First-principles data

At the PBEsol level, La$_4$IrO$_7$ (lanthanum iridium oxide) (space group C2/m) shows an E$_f$ of -3.00 eV per atom.

At the r²SCAN+rVV10 level, RbKGe$_2$H$_6$ (space group Pm) shows an E$_f$ of -0.19 eV per atom.

According to MACE-MPA-0 (machine-learned potential), Mg5Pd4Ni (space group P4/mmm) (remark: doubtful: it relaxed to a cell whose proportions differ from the given one's by over 8%) has an E$_f$ of -0.62 eV per atom.

At the AM05 level, the Sc-Zr-V-Bi compound Sc$_3$Zr$_3$VBi$_2$ (space group P$\bar{6}$2m) (remark: doubtful: it includes the strain energy of another functional's geometry) shows an E$_f$ of -0.24 eV per atom.

At the AM05 level, Ni5In2Bi (space group I4/mmm) (remark: doubtful: it includes the strain energy of another functional's geometry) shows an E$_f$ of 0.15 eV per atom.

According to PET-OMAD-S (machine-learned potential), WTi$_2$S$_6$ (tungsten titanium sulfide) (space group C2/m) (remark: doubtful: it includes the strain energy of another functional's geometry) has an E$_f$ of -1.09 eV per atom.

At the vdW-DF-cx level, In$_7$AlSb$_8$ (indium aluminum antimonide) (space group Pmm2) (remark: doubtful: it includes the strain energy of another functional's geometry) shows an E$_f$ of 0.01 eV per atom.

At the PBEsol level, the Hf-Ta-Cu compound Hf$_3$TaCu$_4$ (space group P4/mmm) shows an E$_f$ of -0.03 eV per atom.